DFT results

| Formula | Space group | Case | Functional | Remark | Result |
|---|---|---|---|---|---|
| rhombohedral SnHfCdCuO6 | R3 | - | r2SCAN+rVV10 | doubtful: it includes the strain energy of another functional's geometry | excess enthalpy over a mechanical mixture of R3 CuCdSn<sub>2</sub>O<sub>6</sub> and R3 CuCdHf<sub>2</sub>O<sub>6</sub> 15.01 meV atom⁻¹ |
| BaSrMgTeO<sub>6</sub> | F-43m | neutral interstitial Mg (Mg<sub>i</sub>), 40 atoms per supercell | HSE06@PBE | doubtful | calculated max. energy gap near E<sub>F</sub> 2.134 eV |
| Bi2Sb2Se3S3 | - | sheet | DFT (PBE) | - | mixing enthalpy ΔH<sub>mix</sub> with respect to BiSbS<sub>3</sub> and BiSbSe<sub>3</sub> in the same 2D structure 11.40 meV atom⁻¹ |
| Au<sub>2</sub>Mg | I4/mmm | - | DFT (PBEsol) | - | density of states N(E) averaged over approximately E<sub>F</sub> ± 0.4 eV 0.303 states/eV per atom |
| Pt2Mo-type VNi<sub>2</sub> (010) | - | 7.0 Å thin film | DFT (PBEsol) | - | surface energy per unit area 3.2 J m-2 |
| PdAuSn8 | C222 | (100) surface, 13.2 Å film | DFT (PBE) | doubtful | density of states N(E) averaged over approximately E<sub>F</sub> ± 0.2 eV 0.545 states/eV per atom |
| SnSiGeO6 | P1 | - | DFT (PBEsol) | - | excess enthalpy over a mechanical mixture of C2 SnSi<sub>2</sub>O<sub>6</sub> and C2 SnGe<sub>2</sub>O<sub>6</sub> 4.500 meV atom⁻¹ |
| MgCdTe<sub>2</sub> | I-42d | - | MACE-MPA-0 (machine-learned potential) | - | V/N 36 Å³ per atom |
| AgCuS | Cmcm | - | PBE+D3(BJ) | doubtful: it includes the strain energy of another functional's geometry | formation energy from the elements 0.0 eV per atom |
| LaTaO<sub>4</sub> | Cmc2<sub>1</sub> | N replacing O (N<sub>O</sub>) (site 3 of 4), 1-in-16 replacement | DFT (PBEsol) | doubtful: it includes the strain energy of another functional's geometry | substitutional energy 5.6 eV |
| TiNbO<sub>4</sub> | I-4m2 | - | DFT (PBEsol) | - | V/N 12 Å³ per atom |
| Na<sub>3</sub>HF<sub>2</sub> (100) | C2/m | 15.1 Å thin film | DFT (PBEsol) | doubtful: it includes the strain energy of another functional's geometry | surface energy per unit area 0.6 J m-2 |